With r2SCAN, we obtain for rhombohedral Ga2InGe in R-3m, #166 a density of 6.599 g/cm³, a mean distance to the nearest neighbour of 2.953 Å and a mean distance from the Ge site to its 12 nearest neighbours of 2.996 Å.

With r2SCAN, we obtain for hexagonal ordered Zr2Se0.5S0.5 in P-6m2, #187 a density of 6.218 g/cm³, a mean distance to the nearest neighbour of 2.715 Å, a lattice constant a of 3.479 Å, a lattice constant c of 12.13 Å and a mean distance from the Zr site to its first shell of neighbours of 3.105 Å.

With PBEsol, we obtain for cubic KRbNaSb in F-43m, #216 a density of 3.008 g/cm³, a mean distance to the nearest neighbour of 3.641 Å, a lattice constant a of 8.409 Å and a mean distance from the Na site to its 8 nearest neighbours of 3.641 Å.

Calculations on rhombohedral molybdenum triboride in R-3m, #166 with r2SCAN yield a density of 5.829 g/cm³, a mean distance to the nearest neighbour of 1.871 Å, a lattice constant a of 5.205 Å, a lattice constant c of 9.353 Å and a mean distance from the Mo site to its 12 nearest neighbours of 2.334 Å.

Calculations on monoclinic VMn2CrTa2 in C2/m, #12 with r2SCAN (remark: doubtful) yield a density of 11.38 g/cm³, a mean distance to the nearest neighbour of 2.573 Å, a lattice constant a of 8.423 Å, a lattice constant b of 5.001 Å, a lattice constant c of 4.845 Å and a β of the conventional cell of 124.8 °.

Calculations on orthorhombic Ga2In3Sb3Te3 in Pmm2, #25 with r2SCAN yield a density of 5.418 g/cm³, a mean distance to the nearest neighbour of 2.697 Å, a lattice constant a of 4.431 Å, a lattice constant b of 13.49 Å, a lattice constant c of 6.317 Å and a mean distance from Ga to its 4 nearest neighbours of 2.669 Å.

Calculations on Ta3W2Nb in P4/mmm with r2SCAN yield a density of 16.13 g/cm³, a mean distance to the nearest neighbour of 2.796 Å, a lattice constant a of 3.240 Å, a lattice constant c of 9.837 Å and a mean distance from the Nb site to its 8 nearest neighbours of 2.867 Å.

With r2SCAN, we obtain for tetragonal CuAg2Nb in P4/mmm, #123 a density of 9.231 g/cm³, a mean distance to the nearest neighbour of 2.771 Å, a lattice constant a of 3.919 Å, a lattice constant c of 4.359 Å and a mean distance from the Ag site to its 12 nearest neighbours of 2.878 Å.

Calculations on monoclinic Cu2K6IBr3 in C2, #5 with HSE06 yield a density of 2.523 g/cm³, a mean distance to the nearest neighbour of 3.355 Å, a lattice constant a of 8.362 Å, a lattice constant b of 14.58 Å, a lattice constant c of 8.353 Å and a β of the conventional cell of 109.7 °.

Measurements on unstrained SrCl2 (cubic, Fm-3m) find a density of 3.05 g/cm³. With HSE06+D3, we obtain for fluorite-type SrCl2 in Fm-3m (-1.6% uniaxial strain along [110]) a density of 3.121 g/cm³, a mean distance to the nearest neighbour of 2.997 Å, a shortest distance from Cl to its first shell of neighbours of 2.997 Å, a longest distance from Cl to its first shell of neighbours of 3.032 Å and a mean transverse strain of 0.595 %.

Calculations on La2InCu in Fm-3m with r2SCAN yield a density of 6.666 g/cm³, a mean distance to the nearest neighbour of 3.329 Å, a lattice constant a of 7.689 Å and a mean distance from the In site to its 8 nearest neighbours of 3.329 Å.

Calculations on Sr3CaBi6 in C2 with PBEsol yield a density of 7.685 g/cm³, a mean distance to the nearest neighbour of 3.308 Å, a lattice constant a of 9.113 Å, a lattice constant b of 9.410 Å, a lattice constant c of 9.016 Å and a β of the conventional cell of 119.5 °.

With r2SCAN, we obtain for In4NPSbAs in I-4 a density of 5.768 g/cm³, a mean distance to the nearest neighbour of 2.381 Å, a lattice constant a of 5.923 Å, a lattice constant c of 11.50 Å, a mean distance from As to its 4 nearest neighbours of 2.646 Å and a mean distance from Sb to its 4 nearest neighbours of 2.811 Å.

With PBEsol, we obtain for monoclinic CaPN in P2_1/m, #11 a density of 2.894 g/cm³, a mean distance to the nearest neighbour of 1.868 Å, a lattice constant a of 5.036 Å, a lattice constant b of 3.649 Å, a lattice constant c of 5.411 Å and a β of the conventional cell of 101.0 °.

With PBEsol, we obtain for monoclinic PbHgSn4S2Te4 in Cm, #8 a density of 6.928 g/cm³, a mean distance to the nearest neighbour of 2.823 Å, a lattice constant a of 22.41 Å, a lattice constant b of 4.351 Å, a lattice constant c of 7.506 Å and a β of the conventional cell of 107.3 °.

Calculations on tetragonal TaNaCs2Se4 in I-42m, #121 with r2SCAN yield a density of 4.579 g/cm³, a mean distance to the nearest neighbour of 2.781 Å, a lattice constant a of 8.754 Å, a lattice constant c of 7.436 Å and a mean distance from the Ta site to its 4 nearest neighbours of 2.410 Å.

With r2SCAN, we obtain for tetragonal Au2AgLa in I4/mmm, #139 a density of 11.76 g/cm³, a mean distance to the nearest neighbour of 3.086 Å, a lattice constant a of 5.040 Å, a lattice constant c of 7.127 Å and a mean distance from the Ag site to its 12 nearest neighbours of 3.245 Å.

Calculations on tetragonal NiFeRh4La2B2 in I4/mmm, #139 with r2SCAN yield a density of 9.100 g/cm³, a mean distance to the nearest neighbour of 2.268 Å, a lattice constant a of 6.044 Å, a lattice constant c of 8.248 Å and a mean distance from the Fe site to its 2 nearest neighbours of 2.087 Å.

Calculations on tetragonal PtCaCN in P4/nmm, #129 with r2SCAN yield a density of 8.273 g/cm³, a mean distance to the nearest neighbour of 1.813 Å, a lattice constant a of 3.728 Å, a lattice constant c of 7.546 Å and a mean distance from the Pt site to its 4 nearest neighbours of 2.299 Å.

Calculations on orthorhombic IrZr5 in Cmmm, #65 with r2SCAN yield a density of 8.712 g/cm³, a mean distance to the nearest neighbour of 2.919 Å, a lattice constant a of 4.900 Å, a lattice constant b of 10.32 Å, a lattice constant c of 4.889 Å and a mean distance from the Zr site to its 8 nearest neighbours of 3.007 Å.

With r2SCAN, we obtain for cubic VHf2Ti in F-43m, #216 (remark: doubtful) a density of 9.709 g/cm³, a mean distance to the nearest neighbour of 2.936 Å, a lattice constant a of 6.781 Å and a mean distance from the Hf site to its 8 nearest neighbours of 2.936 Å.

Calculations on CsRb2ScP2O8 in P-3m1 with HSE06 yield a density of 4.080 g/cm³, a mean distance to the nearest neighbour of 1.894 Å, a lattice constant a of 5.537 Å, a lattice constant c of 8.256 Å and a mean distance from the Rb site to its 7 nearest neighbours of 2.929 Å.

Calculations on orthorhombic PdNi5Hf3Mg3 in Cmm2, #35 with r2SCAN yield a density of 8.943 g/cm³, a mean distance to the nearest neighbour of 2.667 Å, a lattice constant a of 4.455 Å, a lattice constant b of 13.38 Å, a lattice constant c of 6.284 Å and a mean distance from Pd to its 14 nearest neighbours of 2.927 Å.

With r2SCAN, we obtain for monoclinic NbTaSr2F14 in Pm, #6 a density of 5.041 g/cm³, a mean distance to the nearest neighbour of 2.013 Å, a lattice constant a of 4.873 Å, a lattice constant b of 7.216 Å, a lattice constant c of 6.717 Å and a β of the conventional cell of 94.32 °.

With r²SCAN+rVV10, we obtain for hexagonal ZnSnO2 in P6_3mc, #186 a density of 5.929 g/cm³, a mean distance to the nearest neighbour of 2.047 Å, a lattice constant a of 3.306 Å, a lattice constant c of 12.78 Å and a mean distance from the O site to its first shell of neighbours of 2.068 Å.

With r2SCAN, we obtain for monoclinic Ti6Zr3C2N in C2/m, #12 a density of 5.297 g/cm³, a mean distance to the nearest neighbour of 2.140 Å, a lattice constant a of 7.739 Å, a lattice constant b of 8.660 Å, a lattice constant c of 5.617 Å and a β of the conventional cell of 94.05 °.

Calculations on tetragonal Hf4Sc in I4/m, #87 with r2SCAN yield a density of 11.12 g/cm³, a mean distance to the nearest neighbour of 3.148 Å, a lattice constant a of 7.115 Å, a lattice constant c of 4.476 Å and a mean distance from Hf to its 12 nearest neighbours of 3.175 Å.

With r2SCAN, we obtain for AlGa3S4Te2 in Cm a density of 3.959 g/cm³, a mean distance to the nearest neighbour of 2.346 Å, a lattice constant a of 12.44 Å, a lattice constant b of 7.139 Å, a lattice constant c of 7.124 Å and a β of the conventional cell of 124.7 °.

Calculations on orthorhombic Al2GaInSb4 in Amm2, #38 with r2SCAN yield a density of 4.909 g/cm³, a mean distance to the nearest neighbour of 2.685 Å, a lattice constant a of 4.429 Å, a lattice constant b of 8.866 Å, a lattice constant c of 12.50 Å and a mean distance from the Sb site to its 4 nearest neighbours of 2.712 Å.

Calculations on hexagonal SnCuAg in P-6m2, #187 with r2SCAN yield a density of 8.759 g/cm³, a mean distance to the nearest neighbour of 2.748 Å, a lattice constant a of 4.510 Å, a lattice constant c of 3.122 Å and a mean distance from the Sn site to its 3 nearest neighbours of 2.604 Å.

Calculations on tetragonal AgBaC2 in P4/mmm, #123 with r2SCAN yield a density of 5.798 g/cm³, a mean distance to the nearest neighbour of 2.322 Å, a lattice constant a of 4.159 Å, a lattice constant c of 4.457 Å and a mean distance from the C site to its 2 nearest neighbours of 2.080 Å.

Calculations on orthorhombic ZnPtNiTa in F222, #22 with r2SCAN yield a density of 14.56 g/cm³, a mean distance to the nearest neighbour of 2.672 Å and a mean distance from Ni to its 12 nearest neighbours of 2.733 Å.